Simulation summary

gaseous SO2Cl2, name: sulfuryl chloride; CCSD(T)//ωB97X-D3(BJ); EA_ad: 2.67 eV
reaction Rh(hfac)(CO)2* + H* → Rh(CO)2* + Hhfac* on Rh(111), Hhfac: hexafluoroacetylacetone (enol), hfac: hexafluoroacetylacetonate; r²SCAN+rVV10//rev-vdW-DF2 (remark: this method puts whole depositions too far uphill; the slab's lower magnetic state isn't used); reaction energy E<sub>rxn</sub>, non-interacting separate adsorbates: 0.23 eV